DFT results

crystal; case; functional; remark; result
alpha-quartz SiO₂; point defect Ge_Si, total magnetic moment 0 μB for q = 0 and 1 μB for q = -1; DD-r²SCAN; "the same atoms are lower as another defect; one vibration describes it poorly; from an extrapolated curve; such values missed their lab check"; Huang Rhys factor (charge -1, from the geometry of charge 0) 84
monoclinic HfO₂; point defect v_Hf, total magnetic moment 0 μB for q = 0 and 1 μB for q = -1; DD-r²SCAN; "a lower electronic state was found; one vibration describes it poorly; such values missed their lab check"; "Huang Rhys factor (charge 0, from the geometry of charge -1) 38; effective phonon energy (charge 0, along the 0/-1 configuration coordinate) 65 meV; Huang Rhys factor (charge -1, from the geometry of charge 0) 140; effective phonon energy (charge -1, along the 0/-1 configuration coordinate) 29 meV"